Calculated properties

We ran DFT-PBEsol on MoCr3O8 (space group #10) (uniaxial strain ∥ [001]: -1.6%) and found that its average volume per atom is 9.7 Å³/atom.